brookite TiO2 with 2 Ca for Ti and 2 O vacancies in 8 formula units, lowest-energy configuration found, zero stress
functional: r²SCAN+rVV10
remark: this method missed its lab check; the rutile cell is probably only metastable; the rutile cell is partly reconstructed; the brookite cell is probably only metastable; the brookite cell is partly reconstructed; these methods wrongly put other TiO2 phases below rutile; the brookite cell's phonons weren't tested
relative phase energy E − E(rutile): -139.1 meV per formula unit

cell of 16 TiO2 units in the α-PbO2 structure with 1 Ti exchanged for Ga and 1 O for Cl, lowest-energy configuration found, zero stress
functional: r²SCAN+rVV10
remark: this method missed its lab check; the rutile cell can't hold a distortion that may lower it; these methods wrongly put other TiO2 phases below rutile; the α-PbO2-type cell's phonons weren't tested
relative phase energy E − E(rutile): -5.7 meV per formula unit

anatase TiO2:V,Li (3 V and 1 Li at Ti sites, 16-formula-unit cell), lowest-energy configuration found, zero stress
functional: HSE06 on r²SCAN+rVV10 geometries
remark: the same calculation in r2SCAN+rVV10 missed its lab check; these methods wrongly put other TiO2 phases below rutile
relative phase energy E − E(rutile): -84.9 meV per formula unit

anatase TiO2 supercell of 12 formula units containing 4 V substituted for Ti and 1 Ti vacancy, lowest-energy configuration found, zero stress
functional: HSE06 on r²SCAN+rVV10 geometries
remark: the same calculation in r2SCAN+rVV10 missed its lab check; these methods wrongly put other TiO2 phases below rutile
relative phase energy E − E(rutile): -78.9 meV per formula unit

cell of 16 TiO2 units in the α-PbO2 structure with 1 Ti exchanged for Pb and 2 O for F, lowest-energy configuration found, zero stress
functional: DFT-LDA
remark: the same calculation in r2SCAN+rVV10 missed its lab check; the rutile cell can't hold a distortion that may lower it; the α-PbO2-type cell is partly reconstructed; these methods wrongly put other TiO2 phases below rutile; the α-PbO2-type cell's phonons weren't tested
relative phase energy E − E(rutile): -35.3 meV per formula unit